When Hf(cyclo[CCHCHCHCH]) adsorbed on Hf/N-terminated HfN(100) is calculated with r²SCAN+rVV10//rev-vdW-DF2 (remark: the same calculation in rev-vdW-DF2 missed its lab check; the program warned about an electronic state), the formation energy referenced to solid Hf and gas-phase CH4 and H2 is 5.89 eV.

We ran ωB97X-D3(BJ) on the gas-phase abstraction Ru(C6H6)(chd) + OH → Ru(cyclo[CH2CHCHCHCHCH])(C6H6) + H2O (chd: 1,3-cyclohexadiene) and found that its molar activation entropy from infinitely separated reactants along the doublet reaction path at 1 bar and 298 K is -155.8 J/(mol K) and its ZPE correction to the doublet barrier height measured from the isolated reactants is -2.9 kJ/mol.